B2NAs (P-4m2), -1% biaxial strain in the (110) plane by MACE-MPA-0+D3(BJ) (machine-learned potential) (remark: doubtful: it relaxed to a cell whose proportions differ from the given one's by over 8%) => minimum optical phonon frequency ω_min at the Γ point (imaginary modes negative) 308.8 cm^-1
Na₃AsSe₃ (P2₁3), +2.4% equibiaxial strain in (001) by HSE03 => computed band-gap energy 2.66 eV
AuCoErB₂ (I4̄m2) by r2SCAN meta-GGA (remark: doubtful: it includes the strain energy of another functional's geometry) => formation energy from the elements -0.31 eV/atom
VTa3Si4 (Pmm2) by rev-vdW-DF2 => density of states within about 0.2 eV of the Fermi energy 0.394 states/eV per atom